Relaxed structures from a DFT study of interstitial C at the Si core of the Lomer edge dislocation in SiC (F-43m)

They can include metastable forms and reference structures, such as a clean host or a free molecule. Learned potentials proposed many of the starting structures, and made any amorphous part.

The defect in the dipole's cell (C281Si280, charge +1, net moment 1 μB), relaxed in r2SCAN:
561
Lattice="15.3561 -15.482 -1.5404 15.3562 15.482 1.5401 0 0 12.3218" pbc="T T T"
Si 15.279 -13.821 0
C 13.892 -12.65 0
C 16.911 -12.72 0
Si 15.733 -9.392 0
Si 18.805 -9.432 0
Si 12.729 -9.315 0
Si 9.725 -9.203 0
C 14.268 -8.26 0
C 17.301 -8.298 0
C 20.413 -8.342 0
C 8.186 -8.188 0
C 11.265 -8.201 0
Si 6.651 -5.153 0.001
Si 9.726 -5.155 0.001
Si 12.74 -5.073 0
Si 15.741 -4.995 -0.001
Si 18.825 -4.949 -0.001
Si 21.968 -4.879 0
Si 25.119 -4.882 0
C 8.189 -4.165 0.002
C 11.202 -4.057 0
C 5.181 -4.045 0.002
C 14.179 -3.917 -0.003
C 17.226 -3.866 -0.001
C 20.346 -3.794 0
C 26.744 -3.796 0
C 23.545 -3.697 0
Si 7.044 -1.006 0.006
Si 9.372 -1.038 0
Si 4.144 -0.685 -0.005
Si 12.287 -0.734 -0.024
Si 1.102 -0.588 -0.001
Si 15.295 -0.601 -0.002
Si 18.378 -0.522 0
Si 28.719 -0.519 0
Si 21.56 -0.366 0
Si 25.533 -0.365 0
C 15.047 -14.909 1.541
Si 14.057 -11.562 1.54
Si 17.091 -11.629 1.541
C 15.645 -10.482 1.541
C 18.727 -10.545 1.543
C 12.667 -10.369 1.541
Si 8.186 -7.177 1.541
Si 11.269 -7.182 1.541
Si 14.284 -7.194 1.541
Si 17.321 -7.19 1.541
Si 20.426 -7.194 1.543
Si 23.539 -7.204 1.542
C 6.641 -6.167 1.541
C 9.733 -6.168 1.541
C 12.777 -6.115 1.541
C 15.789 -6.084 1.541
C 18.865 -6.074 1.541
C 21.987 -6.038 1.541
Si 8.192 -3.162 1.54
Si 5.256 -3.001 1.54
Si 11.14 -3.019 1.541
Si 14.072 -2.842 1.54
Si 17.117 -2.768 1.54
Si 20.268 -2.67 1.54
Si 26.826 -2.669 1.54
Si 23.546 -2.539 1.54
C 6.783 -2.022 1.541
C 9.617 -2.042 1.541
C 3.92 -1.757 1.54
C 12.487 -1.785 1.54
C 15.494 -1.685 1.54
C 18.578 -1.618 1.54
C 28.519 -1.615 1.54
C 21.781 -1.483 1.54
C 25.312 -1.483 1.54
Si 10.519 1.24 1.541
Si 5.983 1.434 1.54
Si 2.965 1.598 1.54
Si 13.433 1.569 1.54
C 8.744 1.651 1.541
Si 16.46 1.653 1.54
Si 19.457 1.756 1.54
Si 27.634 1.758 1.54
Si 22.258 2.086 1.54
Si 24.83 2.087 1.54
C 7.719 2.483 1.538
C 11.726 2.627 1.541
C 4.634 2.675 1.54
C 14.82 2.753 1.54
C 17.839 2.831 1.54
C 20.709 3.052 1.54
C 26.379 3.052 1.54
C 23.544 3.325 1.54
Si 9.742 5.949 1.54
Si 6.592 5.98 1.54
Si 12.907 6.036 1.54
Si 15.99 6.087 1.54
Si 18.998 6.167 1.54
Si 22.003 6.279 1.54
C 8.177 7.109 1.54
C 11.293 7.118 1.54
C 14.417 7.174 1.54
C 17.457 7.222 1.54
C 20.462 7.281 1.54
Si 18.998 10.418 1.541
Si 12.906 10.53 1.54
Si 15.996 10.492 1.54
C 14.51 11.618 1.54
C 17.563 11.577 1.54
Si 15.296 -13.822 3.081
C 13.905 -12.65 3.081
C 16.95 -12.722 3.08
Si 15.736 -9.393 3.082
Si 18.809 -9.433 3.085
Si 12.731 -9.315 3.081
Si 9.725 -9.203 3.081
C 14.27 -8.26 3.081
C 17.304 -8.299 3.083
C 20.417 -8.343 3.085
C 8.186 -8.188 3.081
C 11.266 -8.201 3.081
Si 6.651 -5.153 3.08
Si 9.726 -5.155 3.08
Si 12.74 -5.073 3.081
Si 15.741 -4.995 3.082
Si 18.826 -4.949 3.082
Si 21.969 -4.88 3.082
Si 25.12 -4.882 3.081
C 8.189 -4.165 3.079
C 11.202 -4.057 3.081
C 5.182 -4.045 3.079
C 14.179 -3.917 3.084
C 17.226 -3.866 3.082
C 20.346 -3.794 3.081
C 26.744 -3.796 3.081
C 23.546 -3.697 3.081
Si 7.044 -1.006 3.075
Si 9.372 -1.037 3.081
Si 4.144 -0.685 3.085
Si 12.287 -0.734 3.104
Si 1.102 -0.588 3.082
Si 15.295 -0.601 3.082
Si 18.378 -0.522 3.081
Si 28.719 -0.518 3.081
Si 21.56 -0.366 3.081
Si 25.533 -0.365 3.081
C 10.632 0.287 3.125
C 5.85 0.38 3.083
C 2.768 0.512 3.081
C 13.638 0.489 3.084
C 16.697 0.567 3.081
C 19.778 0.67 3.081
C 27.316 0.671 3.081
C 22.728 1.069 3.081
C 24.362 1.069 3.081
Si 11.497 3.735 3.079
Si 4.842 3.77 3.088
Si 14.629 3.845 3.081
Si 17.67 3.918 3.081
Si 20.614 4.103 3.081
Si 26.471 4.103 3.081
Si 23.543 4.29 3.081
C 6.541 4.819 3.086
C 9.761 4.759 3.065
C 12.976 4.915 3.079
C 16.076 4.995 3.081
C 19.059 5.112 3.081
C 22.014 5.274 3.081
C 25.07 5.274 3.081
Si 11.293 8.274 3.08
Si 14.406 8.287 3.081
Si 17.446 8.29 3.081
Si 20.46 8.302 3.081
C 9.74 9.441 3.081
C 12.86 9.4 3.08
C 15.942 9.399 3.081
C 18.955 9.371 3.081
Si 14.625 12.719 3.08
Si 17.68 12.658 3.081
C 16.255 13.808 3.081
Si 8.108 3.698 3.163
C 15.057 -14.907 4.621
Si 14.065 -11.562 4.621
Si 17.109 -11.63 4.621
C 18.748 -10.556 4.621
C 15.656 -10.486 4.621
C 12.672 -10.37 4.621
Si 8.186 -7.177 4.621
Si 11.269 -7.182 4.621
Si 14.285 -7.194 4.622
Si 17.322 -7.191 4.623
Si 20.429 -7.197 4.625
Si 23.542 -7.207 4.623
C 6.641 -6.167 4.62
C 9.732 -6.168 4.621
C 12.777 -6.116 4.622
C 15.79 -6.084 4.623
C 18.867 -6.074 4.623
C 21.989 -6.038 4.621
Si 8.189 -3.163 4.619
Si 5.254 -3.003 4.618
Si 11.135 -3.022 4.624
Si 14.068 -2.843 4.629
Si 17.113 -2.766 4.622
Si 20.266 -2.669 4.621
Si 26.826 -2.669 4.621
Si 23.546 -2.539 4.621
C 6.777 -2.025 4.613
C 9.614 -2.047 4.622
C 3.92 -1.757 4.624
C 12.482 -1.789 4.638
C 15.487 -1.683 4.624
C 18.574 -1.617 4.622
C 28.52 -1.615 4.621
C 21.78 -1.483 4.621
C 25.313 -1.483 4.621
Si 6.197 1.448 4.618
Si 10.226 1.402 4.613
Si 3.019 1.596 4.622
Si 13.368 1.58 4.62
Si 16.44 1.655 4.62
Si 19.45 1.757 4.621
Si 27.64 1.758 4.621
Si 22.257 2.087 4.621
Si 24.831 2.086 4.621
C 8.134 2.432 4.594
C 11.627 2.648 4.62
C 4.749 2.663 4.621
C 14.782 2.753 4.62
C 17.827 2.83 4.621
C 20.705 3.051 4.621
C 26.382 3.051 4.621
C 23.544 3.324 4.621
Si 9.749 5.943 4.627
Si 6.596 5.971 4.638
Si 12.908 6.035 4.621
Si 15.99 6.087 4.622
Si 18.997 6.167 4.621
Si 22.003 6.279 4.621
C 8.181 7.106 4.62
C 11.296 7.118 4.617
C 14.418 7.174 4.62
C 17.457 7.222 4.621
C 20.462 7.281 4.621
Si 18.998 10.418 4.62
Si 12.906 10.529 4.621
Si 15.996 10.492 4.621
C 14.51 11.618 4.621
C 17.563 11.577 4.621
Si 15.303 -13.821 6.161
C 13.909 -12.651 6.161
C 16.959 -12.723 6.161
Si 15.74 -9.395 6.161
Si 18.819 -9.438 6.161
Si 12.732 -9.316 6.161
Si 9.726 -9.203 6.161
C 20.426 -8.351 6.161
C 14.272 -8.262 6.161
C 17.309 -8.303 6.161
C 8.186 -8.188 6.161
C 11.266 -8.202 6.161
Si 6.649 -5.153 6.16
Si 9.724 -5.156 6.161
Si 12.738 -5.074 6.162
Si 15.74 -4.995 6.164
Si 18.824 -4.948 6.162
Si 21.969 -4.88 6.161
Si 25.12 -4.882 6.161
C 8.186 -4.164 6.16
C 11.2 -4.059 6.163
C 5.18 -4.045 6.159
C 14.176 -3.918 6.166
C 17.223 -3.865 6.162
C 20.345 -3.794 6.161
C 26.745 -3.796 6.161
C 23.546 -3.696 6.161
Si 7.04 -1.025 6.16
Si 9.343 -1.039 6.161
Si 4.167 -0.674 6.161
Si 12.222 -0.694 6.164
Si 1.113 -0.585 6.162
Si 15.27 -0.593 6.161
Si 18.368 -0.52 6.161
Si 28.724 -0.518 6.161
Si 21.557 -0.366 6.161
Si 25.534 -0.365 6.161
C 5.891 0.387 6.158
C 10.494 0.37 6.165
C 2.787 0.516 6.162
C 13.593 0.506 6.162
C 16.677 0.571 6.161
C 19.769 0.671 6.161
C 27.32 0.672 6.161
C 22.727 1.069 6.161
C 24.361 1.069 6.161
Si 8.176 3.581 6.165
Si 4.889 3.767 6.163
Si 11.478 3.757 6.162
Si 14.619 3.847 6.161
Si 17.665 3.918 6.161
Si 20.612 4.102 6.161
Si 26.474 4.103 6.161
Si 23.543 4.29 6.161
C 6.584 4.788 6.162
C 9.778 4.773 6.158
C 12.976 4.917 6.16
C 16.072 4.993 6.161
C 19.057 5.111 6.161
C 22.014 5.273 6.161
C 25.071 5.274 6.161
Si 11.294 8.273 6.162
Si 14.407 8.287 6.161
Si 17.447 8.291 6.161
Si 20.46 8.302 6.161
C 9.742 9.44 6.161
C 12.861 9.4 6.16
C 15.942 9.399 6.161
C 18.955 9.372 6.16
Si 14.626 12.719 6.162
Si 17.681 12.659 6.163
C 16.256 13.809 6.162
C 15.057 -14.907 7.701
Si 14.065 -11.562 7.701
Si 17.109 -11.63 7.701
C 18.748 -10.556 7.7
C 15.656 -10.486 7.701
C 12.672 -10.37 7.701
Si 8.185 -7.177 7.701
Si 11.268 -7.183 7.701
Si 14.285 -7.195 7.701
Si 17.323 -7.192 7.7
Si 20.429 -7.197 7.697
Si 23.542 -7.207 7.699
C 6.64 -6.166 7.701
C 9.731 -6.169 7.701
C 12.777 -6.118 7.701
C 15.79 -6.087 7.7
C 18.866 -6.074 7.7
C 21.989 -6.039 7.701
Si 8.187 -3.165 7.701
Si 5.252 -3.006 7.701
Si 11.128 -3.019 7.701
Si 14.054 -2.832 7.701
Si 17.107 -2.764 7.701
Si 20.264 -2.668 7.701
Si 26.827 -2.669 7.701
Si 23.546 -2.539 7.701
C 6.772 -2.033 7.701
C 9.609 -2.044 7.701
C 3.925 -1.753 7.701
C 12.457 -1.768 7.701
C 15.476 -1.678 7.701
C 18.569 -1.616 7.701
C 28.522 -1.614 7.701
C 21.777 -1.482 7.701
C 25.314 -1.483 7.701
Si 6.221 1.441 7.701
Si 10.153 1.432 7.701
Si 3.034 1.599 7.701
Si 13.343 1.59 7.701
Si 16.43 1.658 7.701
Si 19.446 1.758 7.701
Si 27.643 1.759 7.701
Si 22.256 2.087 7.701
Si 24.831 2.086 7.701
C 8.18 2.406 7.701
C 4.769 2.66 7.701
C 11.604 2.651 7.701
C 14.771 2.753 7.701
C 17.821 2.83 7.701
C 20.703 3.05 7.701
C 26.384 3.05 7.701
C 23.543 3.324 7.701
Si 9.753 5.941 7.701
Si 6.613 5.951 7.701
Si 12.908 6.036 7.701
Si 15.989 6.086 7.701
Si 18.997 6.167 7.701
Si 22.003 6.279 7.701
C 8.186 7.105 7.701
C 11.298 7.12 7.701
C 14.419 7.175 7.701
C 17.457 7.222 7.701
C 20.462 7.281 7.701
Si 18.998 10.418 7.7
Si 12.906 10.529 7.702
Si 15.996 10.492 7.702
C 14.511 11.618 7.702
C 17.563 11.577 7.702
Si 15.296 -13.822 9.241
C 13.905 -12.65 9.241
C 16.95 -12.722 9.241
Si 15.736 -9.393 9.24
Si 18.809 -9.434 9.237
Si 12.73 -9.315 9.241
Si 9.725 -9.203 9.241
C 14.27 -8.261 9.241
C 17.304 -8.3 9.239
C 20.417 -8.343 9.237
C 8.185 -8.188 9.241
C 11.265 -8.202 9.241
Si 6.649 -5.153 9.242
Si 9.723 -5.156 9.241
Si 12.738 -5.074 9.24
Si 15.74 -4.996 9.238
Si 18.824 -4.949 9.239
Si 21.968 -4.88 9.24
Si 25.12 -4.882 9.241
C 8.186 -4.164 9.243
C 11.2 -4.059 9.239
C 5.18 -4.046 9.244
C 14.176 -3.918 9.236
C 17.223 -3.865 9.24
C 20.345 -3.794 9.241
C 26.745 -3.796 9.241
C 23.545 -3.697 9.241
Si 7.04 -1.025 9.243
Si 9.343 -1.039 9.242
Si 4.167 -0.674 9.241
Si 12.222 -0.694 9.239
Si 1.113 -0.585 9.241
Si 15.27 -0.593 9.241
Si 18.368 -0.52 9.241
Si 28.724 -0.518 9.241
Si 21.557 -0.366 9.241
Si 25.534 -0.365 9.241
C 5.891 0.387 9.244
C 10.494 0.37 9.238
C 2.787 0.516 9.241
C 13.593 0.506 9.241
C 16.677 0.571 9.241
C 19.769 0.671 9.241
C 27.32 0.672 9.241
C 22.727 1.069 9.241
C 24.362 1.069 9.241
Si 8.176 3.581 9.238
Si 4.889 3.767 9.239
Si 11.478 3.757 9.24
Si 14.619 3.847 9.241
Si 17.665 3.919 9.241
Si 20.612 4.102 9.241
Si 26.474 4.102 9.241
Si 23.543 4.29 9.241
C 6.584 4.788 9.24
C 9.777 4.773 9.245
C 12.976 4.917 9.242
C 16.072 4.993 9.241
C 19.057 5.112 9.241
C 22.014 5.274 9.241
C 25.071 5.273 9.241
Si 11.294 8.273 9.241
Si 14.407 8.287 9.242
Si 17.447 8.291 9.241
Si 20.46 8.302 9.241
C 9.742 9.44 9.242
C 12.861 9.4 9.242
C 15.942 9.399 9.242
C 18.956 9.372 9.241
Si 14.628 12.72 9.242
Si 17.685 12.661 9.242
C 16.259 13.81 9.241
C 15.047 -14.909 10.781
Si 14.057 -11.562 10.782
Si 17.091 -11.629 10.781
C 15.645 -10.483 10.781
C 18.727 -10.545 10.779
C 12.667 -10.369 10.781
Si 8.186 -7.177 10.782
Si 11.269 -7.182 10.781
Si 14.284 -7.194 10.781
Si 17.32 -7.191 10.78
Si 20.426 -7.194 10.779
Si 23.539 -7.204 10.78
C 6.641 -6.167 10.782
C 9.732 -6.168 10.782
C 12.776 -6.116 10.781
C 15.788 -6.084 10.78
C 18.865 -6.074 10.78
C 21.987 -6.038 10.781
Si 8.189 -3.163 10.784
Si 5.254 -3.003 10.785
Si 11.135 -3.023 10.779
Si 14.068 -2.843 10.773
Si 17.113 -2.766 10.78
Si 20.266 -2.669 10.781
Si 26.826 -2.669 10.781
Si 23.546 -2.539 10.781
C 6.777 -2.025 10.79
C 9.614 -2.047 10.78
C 3.92 -1.757 10.779
C 12.482 -1.79 10.765
C 15.487 -1.683 10.779
C 18.574 -1.617 10.781
C 28.52 -1.615 10.781
C 21.779 -1.483 10.781
C 25.313 -1.483 10.781
Si 6.197 1.448 10.784
Si 10.225 1.402 10.79
Si 3.019 1.596 10.781
Si 13.368 1.58 10.783
Si 16.439 1.655 10.782
Si 19.449 1.757 10.782
Si 27.64 1.758 10.782
Si 22.257 2.087 10.782
Si 24.831 2.087 10.782
C 8.134 2.432 10.808
C 11.627 2.648 10.783
C 4.749 2.663 10.782
C 14.782 2.753 10.782
C 17.827 2.83 10.782
C 20.705 3.051 10.782
C 26.382 3.051 10.781
C 23.544 3.324 10.782
Si 9.749 5.943 10.776
Si 6.596 5.971 10.764
Si 12.908 6.035 10.782
Si 15.99 6.087 10.781
Si 18.998 6.167 10.781
Si 22.003 6.279 10.781
C 8.181 7.106 10.782
C 11.295 7.118 10.785
C 14.418 7.174 10.782
C 17.458 7.222 10.781
C 20.462 7.281 10.782
Si 18.998 10.418 10.782
Si 12.906 10.529 10.782
Si 15.996 10.492 10.781
C 14.511 11.618 10.781
C 17.563 11.577 10.781
Si 8.107 3.698 12.24
C 10.632 0.287 12.278
C 5.85 0.38 12.32
C 2.768 0.512 12.321
C 13.638 0.489 12.319
C 16.697 0.567 12.321
C 19.778 0.67 12.322
C 27.316 0.671 12.322
C 22.728 1.069 12.322
C 24.362 1.069 12.322
Si 11.497 3.736 12.324
Si 4.842 3.77 12.315
Si 14.629 3.845 12.322
Si 17.67 3.918 12.322
Si 20.614 4.103 12.322
Si 26.471 4.103 12.322
Si 23.542 4.29 12.322
C 6.54 4.82 12.315
C 9.761 4.759 12.338
C 12.976 4.915 12.324
C 16.076 4.995 12.321
C 19.059 5.113 12.322
C 22.014 5.274 12.322
C 25.07 5.275 12.322
Si 11.293 8.274 12.322
Si 14.406 8.287 12.322
Si 17.447 8.29 12.322
Si 20.46 8.302 12.322
C 9.74 9.441 12.322
C 12.86 9.4 12.322
C 15.942 9.399 12.322
C 18.955 9.372 12.323
Si 14.626 12.72 12.321
Si 17.681 12.659 12.32
C 16.256 13.809 12.321
